Calculated properties

An I dopant on a Se site ($\mathrm{I_{Se}}$) (site 2 of 3) in Pb$_{4}$SnSe$_{5}$ (No. 166) (1 in 20) was studied in r²SCAN (remark: doubtful: it includes the strain energy of another functional's geometry), where its ΔE$_{sub}$ equals 0.71 eV.
An In dopant on a Ta site ($\mathrm{In_{Ta}}$) in TaMoS$_{3}$Te (No. 156) (1 in 4) was studied in PET-OMat-S (machine-learned potential) (remark: doubtful: it includes the strain energy of another functional's geometry), where its ΔE$_{sub}$ equals 3.66 eV.
An Ir dopant on an Al site ($\mathrm{Ir_{Al}}$) in AlCu (No. 166) (1 in 16) was studied in MACE-MPA-0 (machine-learned potential), where its ΔE$_{sub}$ equals -1.22 eV.
Within PET-OMat-S (machine-learned potential), a Nb dopant on a Ta site ($\mathrm{Nb_{Ta}}$) in TaMoS$_{4}$ (No. 187) (1 in 4) (remark: doubtful: it includes the strain energy of another functional's geometry) is found to have a ΔE$_{sub}$ of 0.12 eV.
An As dopant on a Te site ($\mathrm{As_{Te}}$) in NbMoSe$_{2}$Te$_{2}$ (No. 187) (1 in 8) was studied in PBE+D3(BJ), where its ΔE$_{sub}$ equals 0.48 eV.
Within SevenNet-l3i5+D3(BJ) (machine-learned potential), Ge substituting for Sb in paraelectric SbSI (Pnma) (1 in 8) is found to have a ΔE$_{sub}$ of 0.33 eV.
A C dopant on a B site ($\mathrm{C_{B}}$) (site 3 of 3) in hP12-tungsten diboride (1 in 32) was studied in r²SCAN, where its ΔE$_{sub}$ equals 3.13 eV.
Within PBE, a Sb dopant on a Mg site ($\mathrm{Sb_{Mg}}$) (next to 2 P and 2 Se) in Mg$_{4}$P$_{2}$Se (No. 123) (1 in 16) is found to have a ΔE$_{sub}$ of 0.85 eV.
Within PBE, Co substituting for Ga in GaAlO3 (R-3) (1 in 8) (remark: doubtful: it includes the strain energy of another functional's geometry) is found to have a ΔE$_{sub}$ of 2.96 eV.
A Bi dopant on a Te site ($\mathrm{Bi_{Te}}$) in zinc-blende ZnTe (1 in 16) was studied in PBEsol, where its ΔE$_{sub}$ equals 1.82 eV.
Within r²SCAN, a Cr dopant on a Fe site ($\mathrm{Cr_{Fe}}$) in Fe$_{2}$CoNi$_{5}$ (No. 47) (1 in 8) (remark: doubtful: it includes the strain energy of another functional's geometry) is found to have a ΔE$_{sub}$ of 0.82 eV.
An As dopant on a C site ($\mathrm{As_{C}}$) (site 1 of 6) in TaSiC$_{2}$ (No. 156) (1 in 24) was studied in r²SCAN+D3(BJ)-ATM, where its ΔE$_{sub}$ equals 1.57 eV.
Within MACE-MPA-0 (machine-learned potential), a Ti dopant on a Hf site ($\mathrm{Ti_{Hf}}$) in C14 HfOs$_{2}$ (1 in 12) is found to have a ΔE$_{sub}$ of 0.53 eV.
Bi substituting for Cd in CdAl2S4 (I41/amd) (1 in 4) was studied in MACE-MPA-0 (machine-learned potential), where its ΔE$_{sub}$ equals 2.12 eV.
Within MACE-MPA-0 (machine-learned potential), a Mg dopant on an Al site ($\mathrm{Mg_{Al}}$) in AlBN$_{2}$ (No. 156) (1 in 9) is found to have a ΔE$_{sub}$ of 1.71 eV.
Within PBEsol, Ge substituting for Al in KAlTe2 (I4/mcm) (under -2% of biaxial strain in the (001) plane, 1 in 8) is found to have a ΔE$_{sub}$ of 1.45 eV.
A Bi dopant on a Te site ($\mathrm{Bi_{Te}}$) in Hf$_{2}$S$_{2}$SeTe (No. 156) (1 in 4) was studied in r²SCAN (remark: doubtful: it includes the strain energy of another functional's geometry), where its ΔE$_{sub}$ equals 1.58 eV.
An As dopant on a Sb site ($\mathrm{As_{Sb}}$) in trigonal antimony triiodide (1 in 8) was studied in rev-vdW-DF2, where its ΔE$_{sub}$ equals 0.62 eV.
An In dopant on a Cd site ($\mathrm{In_{Cd}}$) in spinel cadmium chromite (No. 227) (1 in 4) was studied in SCAN (remark: doubtful: it includes the strain energy of another functional's geometry), where its ΔE$_{sub}$ equals 0.74 eV.
Within LDA, Sb substituting for Mo in WMoSe4 (P-6m2) (under -1.6% of biaxial strain in the (0001) plane, 1 in 4) (remark: doubtful: it includes the strain energy of another functional's geometry) is found to have a ΔE$_{sub}$ of 5.26 eV.
Within PBE, a Sb dopant on a Pb site ($\mathrm{Sb_{Pb}}$) in cubic lead(II) fluoride (1 in 8) (remark: doubtful: it includes the strain energy of another functional's geometry) is found to have a ΔE$_{sub}$ of 2.72 eV.
Within LDA, a Hf dopant on a Ti site ($\mathrm{Hf_{Ti}}$) (3-fold site) in Ti$_{8}$C$_{5}$ (No. 166) (1 in 16) (remark: doubtful: it includes the strain energy of another functional's geometry) is found to have a ΔE$_{sub}$ of 0.16 eV.
Within PW91, an O dopant on a N site ($\mathrm{O_{N}}$) (site 2 of 4) in BaCa$_{3}$Zn$_{2}$N$_{4}$ (No. 38) (1 in 12) (remark: doubtful: it includes the strain energy of another functional's geometry) is found to have a ΔE$_{sub}$ of -2.52 eV.
Within r²SCAN, an Al dopant on a Ge site ($\mathrm{Al_{Ge}}$) in GeSc$_{2}$Te$_{4}$ (No. 119) (1 in 5) is found to have a ΔE$_{sub}$ of -0.24 eV.